FeO$_{4}$Os [Pnc2] by r²SCAN+U → largest local moment 3.85 μ_B, magnetisation μ$_{0M}$ 0.00 T, E(lowest non-FM order) − E(FM) -90 meV per magnetic atom